DFT results

r²SCAN run on Ti3TaC4 [Cmmm] finished: states at Fermi level with spin-orbit coupling = 0.21 per eV per atom, cohesive energy with spin-orbit coupling = 7.45 eV/atom
r2SCAN+rVV10 run on CrTiTe4 [C2/m] finished: states at Fermi level with spin-orbit coupling = 0.34 per eV per atom
r2SCAN+rVV10 run on CaSn2As2 [R-3m] finished: states at Fermi level with spin-orbit coupling = 0.06 per eV per atom
r²SCAN run on Sc12Fe6Sn [Im-3] finished: states at Fermi level with spin-orbit coupling = 0.86 per eV per atom